Computed values

Q: What does PBEsol give for a V_Ni⁰ center (site 2 of 3) in SrLa2Ni9 (space group No. 166) (36-site supercell, all Δμ = 0 relative to the elemental phases)?
A: The defect formation energy is 0.63 eV.

Task: estimate the HSE06 result for a neutral Si-on-Sn antisite in SnGeSi (space group P-3m1) (24-atom cell, from the pure elements) (remark: doubtful: it includes the strain energy of another functional's geometry).
Answer: defect formation energy -0.23 eV

Task: estimate the r²SCAN+SOC result for an Ir_Ag⁰ center in Ru6IrAg (space group No. 123) (32-site supercell, all Δμ = 0 relative to the elemental phases) (remark: doubtful: it includes the strain energy of another functional's geometry).
Answer: defect formation energy -2.39 eV

Q: What does WC give for a V_Al⁰ center (11-fold site) in CrCoAl5 (space group No. 123) (28-site supercell, all Δμ = 0 relative to the elemental phases) (remark: doubtful: it includes the strain energy of another functional's geometry)?
A: The defect formation energy is 2.04 eV.

Task: estimate the AM05 result for a V_Sn⁰ center (next to 4 Ge) in Sn4Ge3Si3 (space group No. 8) (30-site supercell, all Δμ = 0 relative to the elemental phases) (remark: doubtful: it includes the strain energy of another functional's geometry).
Answer: defect formation energy 0.05 eV

Q: What does PBEsol give for a neutral Ga vacancy (site 1 of 3) in GaAlAs2 (space group P3m1) (48-atom cell, from the pure elements) (remark: doubtful)?
A: The defect formation energy is 3.22 eV.

Task: estimate the PBEsol result for a Fe_Al⁰ center in FeAl (space group No. 74) (supercell of 36 atoms, under iron-rich conditions).
Answer: defect formation energy -0.12 eV

Task: estimate the r²SCAN+rVV10 result for a S_Se⁰ center (site 5 of 5) in Ga7AlSe5S3 (space group No. 156) (48-site supercell, all Δμ = 0 relative to the elemental phases) (remark: doubtful: it includes the strain energy of another functional's geometry).
Answer: defect formation energy -0.32 eV

Q: What does PBEsol give for a Pt_Zr⁰ center in Zr2PtPdGa2 (space group No. 187) (36-site supercell, all Δμ = 0 relative to the elemental phases) (remark: doubtful)?
A: The defect formation energy is 1.14 eV.

Task: estimate the PBEsol result for a V_Sr⁰ center in Sr2Pt4Zn3In (space group No. 115) (30-site supercell, all Δμ = 0 relative to the elemental phases).
Answer: defect formation energy 3.85 eV

Q: What does MACE-MPA-0 (machine-learned potential) give for a V_Pd⁰ center in Mg3YPd4 (space group No. 123) (32-site supercell, all Δμ = 0 relative to the elemental phases)?
A: The defect formation energy is 1.56 eV.

Task: estimate the PBEsol result for a neutral Se vacancy (site 5 of 5) in Cd8Se5Te3 (space group P3m1) (48-atom cell, from the pure elements).
Answer: defect formation energy 2.72 eV